| compound | space group | case | theory | remark | result |
|---|---|---|---|---|---|
| GaAs (gallium arsenide) | F-43m | under uniaxial tension along [221], all other stress components relaxed | r²SCAN | - | strain perpendicular to both the pulling direction and [1-10] at 1% axial extension -0.3 %; strain perpendicular to both the pulling direction and [1-10] at 2.5% axial extension -0.8 %; strain perpendicular to both the pulling direction and [1-10] at 5% axial extension -1.6 %; strain perpendicular to both the pulling direction and [1-10] at 7.5% axial extension -2.3 %; strain perpendicular to both the pulling direction and [1-10] at 10% axial extension -3.1 %; strain perpendicular to both the pulling direction and [1-10] at 12.5% axial extension -3.9 % |
| Ru | P63/mmc | in tension along [0001], other stresses relaxed | r²SCAN | past the first instability in r2SCAN | transverse strain ε_[2-1-10] under an applied tensile strain of 7.5% -1.4 %; transverse strain ε_[2-1-10] under an applied tensile strain of 10% -1.7 %; transverse strain ε_[2-1-10] under an applied tensile strain of 12.5% -2.0 %; transverse strain ε_[2-1-10] under an applied tensile strain of 15% -2.4 %; transverse strain ε_[2-1-10] under an applied tensile strain of 17.5% -2.8 %; transverse strain ε_[2-1-10] under an applied tensile strain of 20% -3.2 % |
| CoSi2 (cobalt disilicide) | Fm-3m | CaF2 prototype, tensile axis ∥ [100], constant hydrostatic P = 8 GPa, other σ_ij relaxed, σ = ε = 0 under pressure alone | r²SCAN | run without spin, though a magnetic state lies lower at the highest stress; past the first instability in r2SCAN | strain perpendicular to both the pulling direction and [010] at 30% axial extension -8.0 %; strain perpendicular to both the pulling direction and [010] at 32.5% axial extension -8.4 %; strain perpendicular to both the pulling direction and [010] at 35% axial extension -8.7 %; strain perpendicular to both the pulling direction and [010] at 37.5% axial extension -9.0 %; strain perpendicular to both the pulling direction and [010] at 40% axial extension -9.3 %; strain perpendicular to both the pulling direction and [010] at 42.5% axial extension -9.5 % |
| InP (indium phosphide) | F-43m | uniaxial tension along [100] superimposed on a constant hydrostatic pressure of 4 GPa, other stress components relaxed, stress and strain relative to the hydrostatic state | r²SCAN | past the first instability in r2SCAN | transverse strain ε_[010] under an applied tensile strain of 27.5% -7.4 %; transverse strain ε_[010] under an applied tensile strain of 30% -8.1 %; transverse strain ε_[010] under an applied tensile strain of 32.5% -8.8 %; transverse strain ε_[010] under an applied tensile strain of 35% -9.8 %; transverse strain ε_[010] under an applied tensile strain of 37.5% -11.2 % |
| Ga2O3 (gallium(III) oxide) | C2/m | isostructural with β-Ga2O3, b < c < a setting, β = 104°, [010] compressive loading, remaining stresses relaxed to zero | r²SCAN | past the first instability in r2SCAN | lateral strain ε_lat parallel to [100] at 24% axial shortening 10.8 %; lateral strain ε_lat parallel to [100] at 26% axial shortening 11.5 %; lateral strain ε_lat parallel to [100] at 28% axial shortening 11.9 %; lateral strain ε_lat parallel to [100] at 30% axial shortening 12.8 % |
| C | Fd-3m | in tension along [111], other stresses relaxed | r²SCAN | - | transverse strain ε_[1-10] under an applied tensile strain of 13.8% -0.5 %; transverse strain ε_[1-10] under an applied tensile strain of 15% -0.7 % |
| LiTaO3 (lithium tantalate) | R3c | structure type LiNbO3, compressive load ∥ [0001], other σ_ij = 0 | r²SCAN | past the first instability in r2SCAN | strain perpendicular to both the compression axis and [2-1-10] at 26% axial shortening 6.1 %; strain perpendicular to both the compression axis and [2-1-10] at 28% axial shortening 5.8 %; strain perpendicular to both the compression axis and [2-1-10] at 28.5% axial shortening 5.7 %; strain perpendicular to both the compression axis and [2-1-10] at 29% axial shortening 5.7 %; strain perpendicular to both the compression axis and [2-1-10] at 29.5% axial shortening 5.6 %; strain perpendicular to both the compression axis and [2-1-10] at 30% axial shortening 5.6 % |
| Cu (copper) | Fm-3m | uniaxial tension along [111] superimposed on a constant hydrostatic tensile stress of 2 GPa, other stress components relaxed, stress and strain relative to the hydrostatic state | r²SCAN | - | transverse strain ε_[1-10] under an applied tensile strain of 1% -0.2 %; transverse strain ε_[1-10] under an applied tensile strain of 2.5% -0.6 %; transverse strain ε_[1-10] under an applied tensile strain of 5% -1.1 %; transverse strain ε_[1-10] under an applied tensile strain of 7.5% -1.5 %; transverse strain ε_[1-10] under an applied tensile strain of 10% -1.8 % |
| Ta (tantalum) | Im-3m | under uniaxial tension along [100], all other stress components relaxed | r²SCAN | - | transverse strain ε_[010] under an applied tensile strain of 1% -0.4 %; transverse strain ε_[010] under an applied tensile strain of 2.5% -0.9 %; transverse strain ε_[010] under an applied tensile strain of 5% -1.8 %; transverse strain ε_[010] under an applied tensile strain of 7.5% -2.6 %; transverse strain ε_[010] under an applied tensile strain of 10% -3.4 %; transverse strain ε_[010] under an applied tensile strain of 12.5% -4.2 % |
| Nb (niobium) | Im-3m | under uniaxial tension along [110], all other stress components relaxed | r²SCAN | the structure may change to another form before the highest stress; past the first instability in r2SCAN | strain perpendicular to both the pulling direction and [001] at 45% axial extension -7.2 % |
| WSi2 (tungsten disilicide) | I4/mmm | C11b crystal, stretched in the [110] direction, cell otherwise free to relax | r²SCAN | past the first instability in r2SCAN | strain perpendicular to both the pulling direction and [001] at 27.5% axial extension -2.4 % |
| Ti | P63/mmc | in tension along [0001], other stresses relaxed | r²SCAN | in r2SCAN the structure is unstable, or nearly so, even before it's strained | strain perpendicular to both the pulling direction and [2-1-10] at 30% axial extension -7.1 %; strain perpendicular to both the pulling direction and [2-1-10] at 32.5% axial extension -7.4 %; strain perpendicular to both the pulling direction and [2-1-10] at 35% axial extension -7.5 %; strain perpendicular to both the pulling direction and [2-1-10] at 37.5% axial extension -7.7 %; strain perpendicular to both the pulling direction and [2-1-10] at 40% axial extension -7.8 %; strain perpendicular to both the pulling direction and [2-1-10] at 42.5% axial extension -7.9 % |